Simulation summary

crystal	space group	system	theory	remark	result
V_O near the a-ZrO2/a-SiO2 interface	-	at a depth of 2.7 Å in amorphous ZrO2 from interface 1, 3-fold coordinated by Zr	HISS	one site in one model; the glass itself may hold the carrier; includes a wider rearrangement of the stack; not converged with the cell's size; a lower structure may be missing; the same calculation in HSE06 missed its lab check	transition level above valence band of amorphous ZrO2 (+2/+1) 5.08 eV
amorphous Al2O3 with 7.2 OH/nm²	-	reaction O-H* + MoCl5 → O-MoCl4* + HCl, 1.11 nm² surface unit cell	rev-vdW-DF2//r2SCAN+rVV10	not checked against measurements; one patch of a glass that a learned potential made; the slab has a lower form	reaction energy (from the separated reactants to the separated products, with the surface annealed) -1.41 eV
InGaZnO4	P2/m	Sn on In's site next to a vacancy of Ga, Ga and Zn ordered in rows, charge -1, spin 1/2, on the In site with 6 O at a mean 2.19 Å, about C1 symmetry, nucleus: Ga with 5 O at 1.81 to 2.14 Å, 2.14 Å from the atom with the most spin	HSE06	the isotropic part lacks core polarization	principal ⁶⁹Ga hyperfine value (smallest in size) -52.2 MHz; principal ⁶⁹Ga hyperfine value (middle in size) -52.7 MHz; principal ⁶⁹Ga hyperfine value (largest in size) -54.8 MHz
the transition state of the gas-phase ligand exchange MoF6 + AlI3 → MoF5I + AlFI2	-	singlet path, step 1 of 2	ωB97X-V	-	Al-F distance (bond that the reaction forms) 1.89 Å; Al-F Mayer bond order (bond that the reaction forms) 0.42
clean Si0.5Ge0.5(001)-(2×1), coherently strained to the Si lattice constant (−2.0%)	-	reaction AsH3(g) → AsH2* + H* (dissociative adsorption) at the two atoms of one dimer (bare Ge and bare Ge), surface cell area 2.36 nm²	transition-state theory on r2SCAN+rVV10	this method missed its lab check on barriers; one random arrangement of the alloy	log10 of the rate of crossing the barrier in s⁻¹ (from the gas at 1 Torr, per free site, 400 °C) 2.6; log10 of the rate of crossing the barrier in s⁻¹ (from the gas at 1 Torr, per free site, 600 °C) 2.6; log10 of the rate of crossing the barrier in s⁻¹ (from the gas at 1 Torr, per free site, 800 °C) 2.7; log10 of the rate of crossing the barrier in s⁻¹ (from the gas at 1 Torr, per free site, 1000 °C) 2.7; log10 of the rate constant of crossing the barrier in s⁻¹ (from the adsorbed state, 400 °C) 7.1; log10 of the rate constant of crossing the barrier in s⁻¹ (from the adsorbed state, 600 °C) 8.4
an isolated pair of neutral Tc and Ir atoms	-	lowest electronic state found	scalar-relativistic r2SCAN	-	energy of the next electron configuration found above the lowest (0.8 Å apart) 0.34 eV; energy of the next electron configuration found above the lowest (0.9 Å apart) 0.48 eV; energy of the next electron configuration found above the lowest (1 Å apart) 0.23 eV; energy of the next electron configuration found above the lowest (1.1 Å apart) 0.08 eV; energy of the next electron configuration found above the lowest (1.2 Å apart) 0.18 eV; energy of the next electron configuration found above the lowest (1.3 Å apart) 0.60 eV
reaction Ti(N(CH3)2)3(Cp)* → Ti(N(CH3)2)2(Cp)* + N(CH3)2* on N/Ti-terminated TiN(100)	-	-	rev-vdW-DF2	this method puts whole depositions too far uphill	reaction energy (each species adsorbed separately) -1.60 eV
a shorted capacitor of tetragonal (P4mm) PbTiO3 (001) between VN(001) electrodes	-	17 cation planes thick, ending in TiO2, rock-salt VN strained to fit the film, abrupt single-domain model	r2SCAN+rVV10	not checked against measurements; the electrode is strained by up to 5.3%	out-of-plane strain in the film's middle (relative to the bulk at the same in-plane lattice) -1.6 %
GaN (gallium nitride)	-	oxygen–vacancy complex (O_N–V_Ga), charge -1, spin 1/2, about C1 symmetry, nucleus: N with 4 Ga at 1.95 to 1.96 Å, 2.98 Å from the atom with the most spin	HSE06	-	principal ¹⁴N hyperfine value (smallest in size) 2.18 MHz; principal ¹⁴N hyperfine value (middle in size) 2.19 MHz; principal ¹⁴N hyperfine value (largest in size) 8.52 MHz; core-polarization part of the isotropic ¹⁴N hyperfine coupling -2.00 MHz
NHNH adsorbed on W(110)	-	-	rev-vdW-DF2	this method missed its lab check on binding energies	harmonic free energy of adsorption at 10 Pa (200 °C) -2.56 eV; harmonic free energy of adsorption at 10 Pa (300 °C) -2.29 eV; harmonic free energy of adsorption at 10 Pa (400 °C) -2.03 eV
Cl + Au system (two neutral atoms in free space)	-	energy: CM frame, scattering: classical, potential: repulsive part, state: lowest found	scalar-relativistic MP2	not checked against measurements	momentum-transfer cross section (at 100 eV) 4.13 Å²; momentum-transfer cross section (at 300 eV) 2.64 Å²
amorphous SiO2 with 4.1 OH/nm²	-	reaction O-H* + HfCl4 → O-HfCl3* + HCl at a full inhibitor layer of butanoic acid (bound by nPrCOOH + OH* → C4H7O2* + H2O; 3.4 per nm²), 1.45 nm² surface unit cell	HSE06-D3(BJ)//r2SCAN+rVV10	not checked against measurements; from a constrained structure, not a true saddle; one patch of a glass that a learned potential made; the slab has a lower form	transition-state energy (relative to the separated reactants) 0.49 eV; activation barrier (from the adsorbed state) 2.13 eV; shift of the transition-state energy by the inhibitor (inhibited less uninhibited surface, each at its best site) 1.22 eV
amorphous indium gallium zinc oxide with an atomic ratio of In:Ga:Zn = 3:2:1	-	O atom (bonded to 3 In and 1 Ga; 3.01 Å from the defect) at an O vacancy holding one H (charge +1; as H on metal; the missing O was bonded to 2 In and 2 Ga; nearest metals In at 2.0 Å, Ga at 2.3 Å, In at 2.3 Å, Ga at 2.4 Å and In at 2.9 Å)	r2SCAN	not checked against measurements; a learned potential made the glass; without the cell's charged background, about 0.2 eV higher per unit of positive charge; with the core hole its sign may differ	initial-state O 1s binding-energy shift (relative to its element's mean in the defect-free film) 0.13 eV; initial-state O 1s binding-energy shift (relative to the same atom without the defect) 0.06 eV
the gas-phase dissociative ionization e⁻ + V(OMe) → V + OCH3⁺ (rearranged) + 2 e⁻	-	-	B2GP-PLYP-D3(BJ)//ωB97X-D3(BJ)	not checked against measurements; a ground state's spin is unsure	thermochemical threshold energy at 0 K 10.92 eV
one Zn atom in Ru(0001) (substitutional site, top surface layer)	-	-	RPBE on rescaled rev-vdW-DF2 geometries	the same calculation in rev-vdW-DF2 missed its lab check on pure metals	substitution energy (Zn taken from solid Zn, Ru returned to solid Ru) -0.79 eV; segregation energy (from the like site 4.2 Å deep, negative if this site is favored) -1.23 eV
amorphous TiO2 with 4.1 OH/nm²	-	reaction O-H* + Hf(NO3)4 → O-Hf(NO3)3* + HNO3, 10 Pa gas pressure, 1.46 nm² cell	transition-state theory on r2SCAN+rVV10	not checked against measurements; one patch of a glass that a learned potential made	Arrhenius activation energy of desorption of the gaseous product (250 °C) 0.90 eV; log10 of the prefactor of desorption of the gaseous product in s⁻¹ (250 °C) 18.2; log10 of the rate constant of desorption of the gaseous product in s⁻¹ (250 °C) 9.6
layered hexagonal (held flat) ZnO with Ca on 4.17% of the cation sites	-	stress-free, one quasi-random Zn46Ca2O48 cell	PBEsol	not checked against measurements	lattice constant a 3.432 Å; lattice constant c 4.494 Å
bixbyite In2O3	Ia-3	Zn on In's site, charge +1, spin 1, on the In site with 6 O at a mean 2.19 Å, about C2 symmetry, nucleus: In with 6 O at 2.11 to 2.25 Å, 4.36 Å from the atom with the most spin, mean of 2 alike	DD-PBE0 on HSE06 geometries	a lower, rearranged state exists; the isotropic part lacks core polarization	isotropic ¹¹⁵In hyperfine coupling a -13.5 MHz; axial ¹¹⁵In hyperfine coupling b (A∥ = a + 2b) 0.43 MHz
CH3CC* → CH2CC* + H* on Mo(321)	-	-	harmonic transition-state theory on rev-vdW-DF2	this method missed its lab check on barriers	log10 of the forward rate constant in s⁻¹ (200 °C) 9.1; log10 of the forward rate constant in s⁻¹ (300 °C) 9.8; log10 of the forward rate constant in s⁻¹ (400 °C) 10.2; log10 of the backward rate constant in s⁻¹ (300 °C, per site at unit coverages) 6.8
Ir (iridium)	#225	Ru on Ir's site at the 1/2⟨110⟩ edge dislocation, 1/2⟨110⟩(111) slip system, dislocation line along ⟨112⟩, one defect every 9.4 Å along the dislocation	PBEsol	-	distance from Ru to its nearest atom (in the bulk) 2.7 Å; Löwdin charge of Ru (in the bulk) 0.12 e
gaseous TaS⁻	-	triplet, anion of: tantalum monosulfide	B2GP-PLYP-D3(BJ)//ωB97X-D3(BJ)	the singlet is spin-contaminated, so the true gap is probably about twice this	electronic energy of the singlet relative to the triplet 0.30 eV
adsorbed N$_{2}$H$_{4}$ on Cu(111)	-	-	rev-vdW-DF2	this method missed its lab check	adsorption energy (negative if bound) -0.80 eV; formation energy (against NH3(g) and H2(g)) 1.09 eV
interstitial O at the (113) twin boundary in C54 TiSi2	-	one solute atom per 0.72 nm², with a the shortest axis and c the longest	PBEsol	not checked against measurements; the fracture surfaces are metastable	Rice-Wang change in the work of separation per solute atom (negative if embrittling) (solute at its most stable site on either fracture surface) -1.59 eV
interstitial H in amorphous In-Ga-Zn oxide (In:Ga:Zn = 3:1:2)	-	mean over sites	HISS	a learned potential made the glass; not checked against measurements	transition level below conduction band (+1/-1, counting only the hydride at -1) -0.75 eV